{"compound": "Y4Ru2Pd", "space_group": "R-3m", "method": "DFT (r2SCAN)", "energy width ΔE of the hyperbolic window [eV]": 0.00, "average imaginary part of the interband relative permittivity (800–2500 nm)": 39}